Computed values

* copper (Cu) [No. 225], pair of substitutional manganese atoms on the Cu sublattice, 108 sites, pair separation 3.55 Å, site-to-site distance 3.57 Å, 4 host atoms adjacent to both, ferromagnetic (parallel) spins: r²SCAN change in relaxation volume upon pair formation -0.2 Å^3, max. displacement of a matrix atom 0.05 Å, Bader charge on Mn 0.72 e, nearest Mn–Cu separation 2.55 Å, off-centre shift of manganese relative to its lattice site 0.01 Å